Calculated properties

| Formula | Symmetry | System | Method | Bader charge of the Pb atom in charge state +1 [e] | Bader charge of the Pb atom in charge state 0 [e] | Bader charge of the Pb atom in charge state -1 [e] |
|---|---|---|---|---|---|---|
| luzonite Ga$_{0.75}$Al$_{0.25}$As | P$\bar{4}$3m | lead replacing gallium (Pb$_{\mathrm{Ga}}$), atomically ordered alloy | DFT-r2SCAN | 0.61 | 0.59 | 0.58 |